Si6 Ta1 V2 (001) (space group No. 21), d_slab = 19.2 Å by r2SCAN => density of states N(E) averaged over approximately EF ± 0.2 eV 0.492 states/eV per atom
Mo5 V4 (110) (space group No. 139), d_slab = 12.9 Å by r²SCAN+SOC => density of states N(E) averaged over approximately EF ± 0.2 eV 0.743 states/eV per atom